Compound	Symmetry	Case	Functional	Result
SrGa2Si2O8	C2/c	Pm on Sr's site	r²SCAN with HSE06 band edges	number of unpaired non-4f electrons (q = +1) 0.00; number of unpaired non-4f electrons (q = 0) 1; number of unpaired non-4f electrons (q = -1) 0.00
Mg0.875V0.125S	Fm-3m	random alloy	r2SCAN	mean magnitude of ms(V) inside atomic spheres 2.45 μB
CuSnIrS₄(103)	Imma	terminated by 2 S, with Cu, SnIr₂ and 2 S beneath, from the bulk band edges	HSE06	electron affinity (EA) 4.10 eV
orthorhombic magnesium orthogermanate (Mg2GeO4)	Imma	samarium-for-magnesium substitution, site 4e at 0 0.25 0.64	r²SCAN with HSE06 band edges	number of unpaired non-4f electrons (q = +1) 0.00; number of unpaired non-4f electrons (q = 0) 1; number of unpaired non-4f electrons (q = -1) 0.00